compound; functional; distance to the nearest Co atom (at its lowest site) [Å]; height above the clean surface's outermost atom (at its lowest site) [Å]; Bader charge (at its lowest site) [e]; magnitude of its Hirshfeld spin moment (at its lowest site) [μB]; energy in the hcp hollow less that in the fcc hollow [eV]
one Ir adatom on the Co(0001) surface biaxially compressed by 3%; RPBE; 2.35; 1.89; -0.41; 1.43; -0.095